Calculated properties

- InGaZnO4 (P2/m), Ca_i diffusion, with its cations ordered, path: the lowest for long-range travel along one line, charge +2: r2SCAN meta-GGA (remark: a rival form or path lies close; not checked against measurements) diffusion barrier at -1.5% volume change under isotropic (hydrostatic) strain 1.492 eV, diffusion barrier at +1.5% volume change under isotropic (hydrostatic) strain 1.493 eV, Em at -2% biaxial (001) in-plane strain 1.488 eV, Em at +2% biaxial (001) in-plane strain 1.405 eV, migration energy at -1% strain under uniaxial stress along [100] 1.492 eV, migration energy at +1% strain under uniaxial stress along [100] 1.483 eV
- beta-Si3N4, H_i diffusion, path: the lowest for long-range travel along one line, charge -1: r2SCAN meta-GGA (remark: a rival form or path lies close; not checked against measurements) diffusion barrier at -1.5% volume change under isotropic (hydrostatic) strain 0.631 eV, diffusion barrier at +1.5% volume change under isotropic (hydrostatic) strain 0.847 eV, Em at -2% biaxial (001) in-plane strain 0.348 eV, Em at +2% biaxial (001) in-plane strain 1.141 eV, activation energy for migration in the most favorable orientation, uniaxially stressed along [100] to -1% strain 0.668 eV, activation energy for migration in the most favorable orientation, uniaxially stressed along [100] to +1% strain 0.813 eV
- 4H-SiC, Li_i diffusion, path: the lowest for long-range travel within one plane, charge +1: r2SCAN meta-GGA (remark: a rival form or path lies close; not checked against measurements) diffusion barrier at -1.5% volume change under isotropic (hydrostatic) strain 2.047 eV, diffusion barrier at +1.5% volume change under isotropic (hydrostatic) strain 1.979 eV, Em at -2% biaxial (001) in-plane strain 2.045 eV, Em at +2% biaxial (001) in-plane strain 1.974 eV, activation energy for migration in the most favorable orientation, uniaxially stressed along [100] to -1% strain 1.998 eV, activation energy for migration in the most favorable orientation, uniaxially stressed along [100] to +1% strain 1.967 eV